Relaxed structures from a DFT study of interstitial N at the perfect basal screw dislocation in GaN (P63mc)

They can include metastable forms and reference structures, such as a clean host or a free molecule. Learned potentials proposed many of the starting structures, and made any amorphous part.

The defect in the dipole's cell (Ga288N289, charge +2, net moment 1 μB), relaxed in r2SCAN:
577
Lattice="16.6421 -15.5336 1.5917 16.5744 15.5336 -1.592 0 0 12.7345" pbc="T T T"
Ga 10.365 8.08 -0.666
N 23.27 7.451 -0.646
Ga 23.265 5.511 -0.535
N 12.206 7.457 -0.5
Ga 21.429 8.099 -0.495
N 21.437 10.047 -0.483
Ga 12.216 10.66 -0.519
N 21.432 4.876 -0.382
Ga 12.22 5.501 -0.432
N 17.742 7.455 -0.404
Ga 15.902 8.087 -0.408
N 15.905 10.039 -0.42
Ga 17.747 10.676 -0.4
N 15.908 4.864 -0.32
Ga 17.741 5.506 -0.32
N 17.743 12.626 -0.325
Ga 15.911 13.257 -0.31
N 12.204 2.265 -0.191
Ga 15.89 2.914 -0.151
Ga 21.374 2.935 -0.218
N 17.727 2.272 -0.139
N 15.924 -0.32 0.129
Ga 17.748 0.324 0.095
N 21.425 -0.328 0.172
Ga 12.237 0.319 0.18
Ga 23.206 0.346 0.221
N 3.861 2.273 0.211
N 17.761 -2.907 0.304
Ga 15.921 -2.269 0.295
Ga 29.794 2.932 0.287
N 12.242 -2.917 0.398
Ga 21.442 -2.284 0.38
N 10.428 -0.321 0.383
Ga 12.242 -4.86 0.512
Ga 10.411 -2.264 0.546
Ga 23.296 -4.861 0.609
N 23.29 -2.897 0.557
N 25.98 2.254 0.551
Ga 7.61 2.902 0.554
N 7.611 4.854 0.599
N 10.402 -5.494 0.686
Ga 26.041 5.509 0.745
N 27.012 -5.492 0.87
Ga 9.443 5.486 0.947
N 9.43 7.445 0.916
Ga 24.199 8.099 0.927
Ga 6.7 -4.838 0.962
N 6.692 -2.888 0.979
Ga 27.034 -2.292 0.97
N 24.211 4.865 1.044
N 27.07 -0.351 1.121
Ga 24.183 2.928 1.135
N 20.505 7.461 1.111
Ga 13.142 8.073 1.101
N 13.148 10.023 1.071
Ga 20.508 10.681 1.124
N 28.859 -2.921 1.17
Ga 4.857 -2.268 1.183
N 9.393 2.252 1.237
N 13.148 4.861 1.186
Ga 20.496 5.518 1.21
N 14.981 7.449 1.184
Ga 18.663 8.094 1.183
N 18.668 10.042 1.186
Ga 14.989 10.662 1.175
Ga 6.647 0.352 1.321
N 18.666 4.868 1.28
Ga 14.985 5.498 1.259
N 14.993 12.612 1.263
Ga 18.667 13.263 1.278
N 4.839 -0.318 1.395
Ga 28.869 0.314 1.415
N 20.465 2.269 1.4
Ga 13.134 2.912 1.391
Ga 18.635 2.92 1.437
N 32.558 -0.327 1.454
Ga 1.169 0.325 1.484
N 14.969 2.27 1.456
N 18.671 -0.323 1.713
Ga 14.992 0.321 1.704
Ga 20.483 0.33 1.716
N 15.024 -13.268 1.764
Ga 18.684 -12.615 1.764
N 13.171 -0.323 1.788
N 28.802 2.251 1.842
Ga 4.796 2.922 1.842
N 18.693 -10.666 1.924
N 15.002 -2.912 1.903
Ga 18.675 -2.274 1.888
N 24.294 -0.322 1.923
Ga 15.027 -10.024 1.958
Ga 20.532 -10.028 1.997
N 15.006 -8.081 2.012
Ga 18.688 -7.445 2.008
N 18.687 -5.495 1.99
Ga 15.003 -4.859 2.003
Ga 20.524 -4.869 2.045
N 20.515 -2.914 1.968
Ga 13.165 -2.27 1.962
Ga 9.444 0.323 1.966
N 6.592 2.245 2.022
N 13.186 -10.668 2.056
N 20.528 -8.079 2.08
Ga 13.168 -7.444 2.101
N 13.166 -5.501 2.099
Ga 26.988 2.901 2.142
N 24.23 -5.514 2.218
N 9.462 -2.904 2.182
Ga 24.233 -2.288 2.153
Ga 6.66 5.479 2.181
N 9.462 -8.087 2.296
Ga 24.228 -7.471 2.27
Ga 9.47 -4.85 2.289
N 26.984 4.833 2.292
Ga 26.066 -4.902 2.448
N 7.632 -5.487 2.533
N 26.053 -2.95 2.488
N 23.268 7.449 2.539
Ga 10.368 8.066 2.522
Ga 7.64 -2.251 2.561
N 10.389 4.854 2.583
Ga 23.262 5.505 2.642
Ga 26.049 0.276 2.662
N 12.21 7.448 2.689
Ga 21.429 8.099 2.691
N 21.436 10.047 2.703
Ga 12.232 10.625 2.664
N 3.927 -2.902 2.774
Ga 29.809 -2.292 2.789
N 7.686 -0.307 2.766
N 23.2 2.244 2.794
Ga 10.378 2.909 2.826
N 21.428 4.873 2.8
Ga 12.222 5.495 2.755
N 17.744 7.454 2.782
Ga 15.903 8.082 2.778
N 15.907 10.033 2.769
Ga 17.747 10.674 2.786
N 15.907 4.861 2.867
Ga 17.74 5.505 2.866
N 17.745 12.624 2.862
Ga 15.913 13.255 2.876
N 29.827 -0.341 2.96
Ga 3.911 0.338 3.037
N 12.206 2.266 2.996
N 17.723 2.27 3.049
Ga 15.888 2.913 3.035
Ga 21.388 2.928 2.952
N 2.087 -0.321 3.051
Ga 31.643 0.315 3.062
N 17.765 -13.264 3.339
N 15.916 -0.322 3.313
N 21.435 -0.332 3.341
Ga 17.737 0.323 3.279
Ga 15.944 -12.619 3.37
Ga 12.238 0.32 3.365
Ga 23.23 0.336 3.358
N 3.865 2.273 3.398
Ga 29.744 2.898 3.446
N 15.936 -10.674 3.535
Ga 17.776 -10.028 3.525
N 17.757 -2.911 3.488
Ga 15.918 -2.271 3.479
N 21.459 -10.661 3.59
N 17.766 -8.081 3.596
Ga 15.927 -7.445 3.604
N 15.925 -5.498 3.596
Ga 17.762 -4.861 3.575
N 12.242 -2.921 3.583
Ga 21.435 -2.289 3.555
N 10.429 -0.322 3.567
Ga 12.249 -10.037 3.673
N 12.232 -8.095 3.699
Ga 21.455 -7.46 3.685
N 21.453 -5.506 3.653
Ga 12.239 -4.865 3.696
N 23.274 -2.927 3.721
Ga 10.411 -2.264 3.73
N 25.977 2.157 3.728
Ga 7.61 2.903 3.741
N 23.296 -8.099 3.845
Ga 23.288 -4.887 3.783
N 7.612 4.855 3.786
Ga 10.395 -7.45 3.873
N 10.4 -5.503 3.87
Ga 26.039 5.467 3.923
N 27.017 -5.509 4.063
Ga 6.701 -4.842 4.146
Ga 27.058 -2.41 4.078
N 27.14 -0.465 4.081
Ga 9.444 5.487 4.135
N 9.431 7.447 4.107
Ga 24.202 8.091 4.108
N 6.692 -2.891 4.163
N 24.206 4.839 4.221
N 28.885 -2.963 4.347
Ga 24.188 2.892 4.287
N 20.504 7.459 4.296
Ga 13.143 8.069 4.292
N 13.148 10.019 4.27
Ga 20.507 10.681 4.309
Ga 4.857 -2.269 4.368
N 9.393 2.252 4.422
N 13.149 4.862 4.375
Ga 14.987 5.497 4.447
Ga 20.496 5.514 4.392
N 14.982 7.448 4.371
Ga 18.663 8.093 4.369
N 18.667 10.042 4.373
Ga 14.989 10.66 4.362
N 14.988 12.611 4.449
Ga 6.647 0.352 4.507
N 18.666 4.866 4.464
Ga 18.664 13.264 4.465
N 4.84 -0.319 4.582
N 32.554 -0.328 4.637
Ga 28.893 0.277 4.557
N 14.971 2.271 4.645
N 20.473 2.267 4.576
Ga 13.136 2.913 4.579
Ga 18.641 2.918 4.618
Ga 1.165 0.324 4.668
N 14.999 -13.273 4.941
N 18.665 -0.325 4.889
Ga 14.994 0.321 4.891
Ga 20.477 0.326 4.882
Ga 18.688 -12.615 4.951
N 13.172 -0.323 4.973
N 28.786 2.209 5.032
Ga 4.798 2.924 5.028
N 18.695 -10.667 5.109
Ga 15.011 -10.037 5.141
N 15.002 -2.914 5.089
N 20.514 -2.918 5.149
Ga 13.165 -2.27 5.146
Ga 18.674 -2.276 5.07
N 24.237 -0.371 5.066
Ga 9.445 0.323 5.15
N 13.169 -10.696 5.238
Ga 20.533 -10.029 5.183
N 14.999 -8.09 5.197
Ga 18.688 -7.446 5.193
N 18.686 -5.496 5.175
Ga 15.001 -4.862 5.187
Ga 20.523 -4.872 5.228
N 6.593 2.245 5.208
N 20.527 -8.08 5.267
Ga 13.16 -7.456 5.283
N 13.164 -5.51 5.283
Ga 24.193 -2.348 5.32
Ga 26.961 2.81 5.319
N 24.229 -5.509 5.403
N 9.462 -2.905 5.365
Ga 6.662 5.486 5.368
N 9.463 -8.116 5.481
Ga 24.229 -7.469 5.455
Ga 9.47 -4.851 5.471
Ga 26.061 -0.065 5.519
N 26.964 4.765 5.489
Ga 26.067 -4.898 5.632
N 7.635 -5.493 5.716
N 26.052 -2.928 5.655
Ga 7.641 -2.251 5.744
N 23.268 7.448 5.719
Ga 10.364 8.083 5.712
N 10.389 4.857 5.768
Ga 23.26 5.505 5.813
Ga 12.223 10.647 5.849
Ga 12.22 5.501 5.942
N 12.205 7.458 5.878
Ga 21.43 8.097 5.873
N 21.437 10.045 5.886
N 3.925 -2.902 5.96
Ga 29.802 -2.299 5.971
N 7.687 -0.308 5.95
N 23.221 2.245 5.985
Ga 10.378 2.911 6.011
N 21.429 4.869 5.982
N 17.743 7.454 5.968
Ga 15.903 8.086 5.965
N 15.903 10.038 5.959
Ga 17.744 10.676 5.972
N 17.735 12.627 6.048
N 29.812 -0.347 6.144
Ga 21.398 2.924 6.127
N 15.911 4.862 6.054
Ga 17.745 5.504 6.052
Ga 15.901 13.258 6.062
N 2.079 -0.319 6.239
Ga 3.906 0.338 6.222
Ga 31.631 0.313 6.24
N 12.205 2.266 6.18
N 17.736 2.27 6.236
Ga 15.897 2.913 6.222
N 17.76 -13.265 6.519
Ga 15.935 -12.622 6.541
N 15.926 -0.32 6.5
N 21.401 -0.337 6.501
Ga 12.238 0.32 6.55
Ga 17.752 0.322 6.467
Ga 23.185 0.333 6.51
N 3.862 2.273 6.58
Ga 29.757 2.908 6.61
N 15.934 -10.676 6.715
Ga 17.773 -10.029 6.707
N 17.762 -2.908 6.676
Ga 15.921 -2.27 6.663
Ga 21.43 -2.287 6.736
N 21.462 -10.658 6.776
N 17.765 -8.081 6.78
Ga 15.927 -7.446 6.784
N 15.927 -5.498 6.779
N 21.454 -5.502 6.839
Ga 17.764 -4.859 6.759
N 12.242 -2.92 6.765
N 10.429 -0.321 6.751
Ga 12.23 -10.06 6.852
N 12.224 -8.111 6.883
Ga 21.455 -7.455 6.871
Ga 12.239 -4.863 6.876
N 23.272 -2.93 6.914
Ga 10.411 -2.264 6.913
Ga 7.611 2.905 6.925
N 23.299 -8.088 7.035
Ga 10.394 -7.449 7.048
Ga 23.289 -4.884 6.974
N 7.613 4.858 6.97
N 10.4 -5.503 7.051
N 27.085 -0.429 7.137
N 25.937 2.226 7.13
Ga 26.031 5.494 7.092
N 27.007 -5.481 7.257
Ga 6.701 -4.844 7.327
N 6.692 -2.892 7.346
Ga 27.037 -2.36 7.275
Ga 9.443 5.494 7.318
N 9.429 7.455 7.291
Ga 24.198 8.092 7.291
N 24.198 4.877 7.407
N 28.862 -2.934 7.532
Ga 24.15 2.951 7.504
N 20.508 7.456 7.481
Ga 13.136 8.09 7.479
N 13.133 10.048 7.461
Ga 14.978 10.674 7.548
Ga 20.508 10.682 7.492
Ga 4.857 -2.269 7.551
N 9.392 2.252 7.605
N 13.149 4.864 7.558
Ga 14.984 5.503 7.629
Ga 20.508 5.509 7.579
N 14.974 7.456 7.554
Ga 18.666 8.093 7.552
N 18.669 10.042 7.555
N 14.961 12.631 7.636
Ga 18.663 13.266 7.647
Ga 28.842 0.318 7.712
Ga 6.647 0.353 7.689
N 18.676 4.865 7.651
N 4.84 -0.319 7.765
N 32.531 -0.324 7.826
N 14.971 2.271 7.826
N 20.503 2.268 7.77
Ga 13.136 2.915 7.761
Ga 18.659 2.915 7.806
Ga 1.152 0.325 7.854
N 15.001 -13.273 8.117
Ga 18.684 -12.615 8.131
N 18.689 -0.318 8.083
Ga 14.996 0.322 8.074
Ga 20.513 0.325 8.082
Ga 25.792 0.499 8.109
N 13.174 -0.322 8.156
N 24.112 -0.338 8.165
N 28.808 2.255 8.198
Ga 4.797 2.926 8.21
N 18.695 -10.666 8.291
Ga 15.015 -10.031 8.317
N 15.003 -2.912 8.272
N 20.525 -2.904 8.342
Ga 13.166 -2.27 8.328
Ga 18.681 -2.27 8.257
Ga 9.445 0.323 8.333
N 13.173 -10.686 8.414
Ga 20.533 -10.025 8.366
N 15.001 -8.086 8.378
Ga 18.689 -7.442 8.376
N 18.691 -5.491 8.359
Ga 15.003 -4.859 8.368
Ga 20.528 -4.861 8.416
N 6.592 2.246 8.39
N 20.529 -8.075 8.453
Ga 13.164 -7.446 8.455
N 13.166 -5.503 8.46
N 9.462 -2.905 8.548
Ga 24.206 -2.278 8.494
Ga 27.063 3.013 8.487
Ga 6.662 5.491 8.549
Ga 24.233 -7.448 8.644
N 24.24 -5.479 8.595
N 9.462 -8.098 8.657
Ga 9.47 -4.851 8.653
N 26.993 4.9 8.672
Ga 26.072 -4.845 8.832
N 7.633 -5.492 8.9
N 26.059 -2.84 8.865
Ga 7.641 -2.251 8.926
N 10.389 4.857 8.949
N 23.273 7.45 8.912
Ga 10.363 8.093 8.893
Ga 23.271 5.509 9.014
Ga 12.196 10.698 9.031
N 3.924 -2.901 9.142
N 7.687 -0.307 9.132
Ga 12.218 5.504 9.123
N 12.201 7.461 9.058
N 17.742 7.455 9.148
Ga 15.902 8.091 9.145
Ga 21.432 8.099 9.058
N 15.903 10.044 9.136
N 21.438 10.046 9.068
Ga 29.774 -2.264 9.156
N 23.268 2.249 9.214
Ga 10.378 2.911 9.193
N 15.909 4.865 9.234
N 21.445 4.864 9.174
Ga 17.743 5.505 9.232
Ga 17.744 10.678 9.153
N 17.734 12.63 9.228
Ga 15.9 13.265 9.242
N 29.727 -0.303 9.336
Ga 21.415 2.916 9.333
N 2.078 -0.318 9.418
Ga 3.905 0.339 9.402
Ga 31.602 0.322 9.423
N 12.204 2.266 9.361
N 17.733 2.272 9.413
Ga 15.895 2.915 9.401
Ga 17.752 0.325 9.648
N 17.756 -13.264 9.701
Ga 15.934 -12.618 9.721
N 15.927 -0.319 9.681
N 21.469 -0.314 9.722
Ga 12.238 0.32 9.732
Ga 15.923 -2.268 9.846
Ga 23.292 0.33 9.776
N 3.86 2.274 9.762
Ga 29.773 2.942 9.796
N 15.934 -10.673 9.894
Ga 17.774 -10.027 9.888
Ga 17.765 -4.856 9.942
N 12.242 -2.919 9.948
N 17.763 -2.906 9.858
Ga 21.449 -2.269 9.93
N 10.428 -0.321 9.934
N 26.433 0.89 9.882
N 21.462 -10.656 9.958
Ga 12.268 -10.001 10.029
N 17.765 -8.078 9.962
Ga 15.928 -7.441 9.965
N 15.927 -5.494 9.961
N 21.468 -5.486 10.022
N 12.238 -8.071 10.063
Ga 21.461 -7.444 10.054
Ga 12.24 -4.862 10.059
N 23.302 -2.872 10.11
Ga 10.411 -2.264 10.096
Ga 7.61 2.904 10.106
N 7.612 4.856 10.15
N 23.301 -8.082 10.215
Ga 10.396 -7.441 10.23
N 10.4 -5.497 10.234
Ga 23.3 -4.844 10.165
N 26.178 2.223 10.214
Ga 26.052 5.522 10.299
N 27.005 -5.47 10.434
Ga 6.701 -4.84 10.51
N 6.692 -2.889 10.528
Ga 26.977 -2.205 10.485
Ga 9.441 5.493 10.498
N 9.428 7.452 10.468
Ga 24.2 8.106 10.479
N 24.236 4.841 10.603
N 13.133 10.056 10.619
N 28.803 -2.848 10.717
Ga 4.857 -2.268 10.733
N 13.149 4.863 10.737
N 14.973 7.459 10.734
N 20.506 7.458 10.661
Ga 13.135 8.095 10.651
Ga 18.664 8.094 10.733
N 18.669 10.043 10.736
Ga 14.981 10.674 10.726
Ga 20.508 10.683 10.674
N 26.991 0.008 10.792
N 9.392 2.252 10.787
Ga 24.14 2.919 10.756
N 18.67 4.868 10.831
Ga 14.982 5.504 10.81
Ga 20.501 5.513 10.759
N 14.971 12.627 10.813
Ga 18.665 13.266 10.827
N 4.839 -0.318 10.946
Ga 6.646 0.353 10.872
N 20.481 2.271 10.95
Ga 13.136 2.914 10.942
N 32.527 -0.316 10.998
Ga 1.152 0.327 11.031
Ga 28.943 0.405 10.998
N 14.97 2.271 11.006
Ga 18.645 2.919 10.985
N 15.002 -13.267 11.302
Ga 18.683 -12.613 11.313
N 13.173 -0.322 11.339
N 18.685 -0.319 11.262
Ga 14.995 0.322 11.255
Ga 20.503 0.332 11.261
Ga 18.682 -2.271 11.439
N 28.862 2.313 11.415
Ga 4.795 2.924 11.392
N 18.694 -10.664 11.473
Ga 15.027 -10.021 11.502
Ga 20.533 -10.024 11.547
N 18.692 -5.491 11.541
N 15.004 -2.909 11.454
N 20.526 -2.905 11.521
Ga 13.166 -2.27 11.512
N 24.294 -0.281 11.524
Ga 9.444 0.323 11.516
N 13.182 -10.659 11.591
N 15.006 -8.078 11.562
N 20.53 -8.073 11.631
Ga 13.171 -7.435 11.647
Ga 18.689 -7.442 11.558
N 13.167 -5.494 11.647
Ga 15.005 -4.856 11.552
Ga 20.529 -4.861 11.597
N 6.591 2.246 11.572
N 9.462 -2.902 11.731
Ga 24.23 -2.24 11.719
Ga 6.66 5.484 11.729
N 9.463 -8.079 11.848
Ga 24.234 -7.446 11.824
N 24.244 -5.477 11.775
Ga 9.472 -4.847 11.838
Ga 27.074 2.972 11.799
N 27.004 4.88 11.853
Ga 26.077 -4.834 12.006
N 7.633 -5.483 12.084
N 26.074 -2.842 12.051
Ga 7.64 -2.25 12.11
N 10.389 4.856 12.13
N 3.925 -2.901 12.324
Ga 29.784 -2.268 12.347
N 7.686 -0.307 12.316
N 23.191 2.257 12.387
Ga 10.378 2.91 12.375
N 29.802 -0.318 12.54
Ga 25.966 0.385 12.475
N 2.079 -0.317 12.596
Ga 3.906 0.339 12.584
Ga 31.641 0.322 12.626
N 17.758 -13.262 12.884
Ga 15.937 -12.617 12.91
N 15.935 -10.671 13.081
N 21.459 -10.658 13.14
Ga 17.776 -10.027 13.073
N 17.767 -8.079 13.145
N 15.927 -5.493 13.145
Ga 17.764 -4.858 13.125
Ga 12.273 -10.013 13.22
N 12.24 -8.077 13.249
Ga 21.458 -7.451 13.236
Ga 15.93 -7.44 13.152
N 21.462 -5.494 13.204
N 23.298 -8.091 13.391
Ga 10.401 -7.436 13.422
